## free-standing (100) slab of nonpolar orthorhombic (Pbcn) Hf0.5Zr0.5O2 with 2 cation layers, hkl relative to a 4.9 Å × 5.7 Å × 5.2 Å cell, alternating Hf and Zr cation planes, unpassivated
one-shot HSE06 on r2SCAN+rVV10 orbitals and geometries results
remark: not checked against measurements; the film left that phase as it relaxed, and what it became depends on the search; the k-mesh can miss a band edge
E_vac − E_VBM averaged over both surfaces: 7.41 eV
χ (mean of both faces): 1.65 eV
computed Eg (counting any surface states): 5.8 eV

## vacuum-separated HfO2 (101) slab containing 8 cation planes and constructed from the tetragonal structure (space group P42/nmc), each surface loses 4 O per 45 Å² cell and gains 2 F per O lost, hkl referred to a 3.6 × 3.6 × 5.2 Å cell
one-shot HSE06 on r2SCAN+rVV10 orbitals and geometries results
remark: this method missed its lab check; it may have no barrier to the lower form; only metastable; the k-mesh can miss a band edge
bulk-referenced ionization potential on the side with the higher vacuum level: 8.97 eV
bulk-referenced IP of the surface with the lower vacuum energy: 8.81 eV

## free-standing ZrO2(111) (cubic P-43m parent phase, thickness of 5 cation layers), at -6% biaxial strain, bare, held to its symmetry
one-shot HSE06 on r2SCAN+rVV10 orbitals and geometries results
remark: not checked against measurements; keeps its phase only while its symmetry is held; the k-mesh can miss a band edge
ionization energy I at the face with positive polarization charge: 8.06 eV
IP on the negative side of the polarization: 8.24 eV
electron affinity χ of the positively poled surface: 2.63 eV
electron affinity of the negative polar surface: 2.81 eV
computed Eg (counting any surface states): 5.4 eV